## YRh2 (111) on a NiAl (111) substrate
r2SCAN+rVV10 results
work per unit area to separate the interface into two free surfaces: 3.72 J m-2
minimum interfacial distance: 2.28 angstrom
junction contact potential: -0.899 eV

## InSe (0001) (P63/mmc) on a CdO (100) substrate
r2SCAN+rVV10 results
work per unit area to separate the interface into two free surfaces: 0.467 J m-2
minimum interfacial distance: 2.99 angstrom
interface dipole potential: -0.216 eV

## Al (110) on an InGaP2 (100) [zincblende (110)] substrate, fit 4
r2SCAN+rVV10 results
remark: this method failed a lab check: work of separation
work per unit area to separate the interface into two free surfaces: 1.14 J m-2

## Sn (110) on a CuGaS2 (110) substrate
r2SCAN+rVV10 results
remark: this method failed a lab check: work of separation
work per unit area to separate the interface into two free surfaces: 0.777 J m-2

## Ag3PS4 (100) on a MgO (100) substrate
r2SCAN+rVV10 results
work per unit area to separate the interface into two free surfaces: 0.509 J m-2
minimum interfacial distance: 2.33 angstrom
interface dipole potential: 0.660 eV

## Sb2S3 (100) on a BaF2 (111) substrate
r2SCAN+rVV10 results
work per unit area to separate the interface into two free surfaces: 0.244 J m-2
minimum interfacial distance: 2.59 angstrom
interface dipole potential: 0.231 eV

## F-43m SiGe(110) on F-43m InSb(110)
r2SCAN+rVV10 results
work per unit area to separate the interface into two free surfaces: 1.44 J m-2
minimum interfacial distance: 2.55 angstrom
interface dipole potential: 0.836 eV

## InGaP2 (001) [zincblende (100)] on a NiO (100) substrate
r2SCAN+rVV10 results
work per unit area to separate the interface into two free surfaces: 1.19 J m-2
minimum interfacial distance: 1.94 angstrom
interface dipole potential: 0.774 eV

## ThN (100) on a Zr5Al3C (10-10) substrate
r2SCAN+rVV10 results
work per unit area to separate the interface into two free surfaces: 2.09 J m-2
minimum interfacial distance: 2.06 angstrom
junction contact potential: -2.21 eV

## α-W (100) on a WC (10-10) substrate
r2SCAN+rVV10 results
work per unit area to separate the interface into two free surfaces: 5.87 J m-2
minimum interfacial distance: 2.03 angstrom
junction contact potential: -1.08 eV

## NbRu (101) on a Th (111) substrate, fit 3
r2SCAN+rVV10 results
work per unit area to separate the interface into two free surfaces: 3.69 J m-2
minimum interfacial distance: 2.62 angstrom
junction contact potential: 0.619 eV

## AlN (11-20) on a ZnO (11-20) substrate, fit 2
r2SCAN+rVV10 results
work per unit area to separate the interface into two free surfaces: 3.96 J m-2
minimum interfacial distance: 1.83 angstrom
interface dipole potential: -0.00796 eV